Within PBE, Se8Cl in No. 5 (dopants far apart) is found to have a shortest Cl–Cl distance of 4.746 Å.